Calculated properties

Formula; System; Functional; Remark; Result
wz-GaN:Ca,Hf with 8.33% Ca and 8.33% Hf as percentages of all cation sites; single-domain (0001) epitaxial film, 0% biaxial strain, alloy modeled by one Ga₄₀Ca₄Hf₄N₄₈ SQS; r²SCAN; not checked against measurements; "piezoelectric constant e33 1.06 C/m²; piezoelectric constant e31 -0.43 C/m²; piezoelectric constant e15 -0.29 C/m²; piezoelectric constant e31,f of a clamped film -0.81 C/m²"
polar orthorhombic (Pca21) HfO2 with Sn on 3.12% of the cation sites and uncompensated vacancies on 1.56% of the O sites; stress-free, one quasi-random Hf31SnO63 cell, single domain, axis 1 the long one and 3 along the polarization as counted from fluorite; r²SCAN; not checked against measurements; "piezoelectric constant e33 -1.17 C/m²; piezoelectric constant e31 -1.89 C/m²; piezoelectric constant e32 -1.54 C/m²; piezoelectric constant e15 -0.33 C/m²; piezoelectric constant e24 0.62 C/m²"